Simulation summary

Sc4FeBi in C2/c was studied in DFT (PBEsol), where its minimum optical phonon frequency ω_min at the Γ point (imaginary modes negative) equals 49.85 cm-1.
Within DFT (PBEsol), MgCuAs in P3m1 is found to have a minimum optical phonon frequency ω_min at the Γ point (imaginary modes negative) of 66.88 cm-1.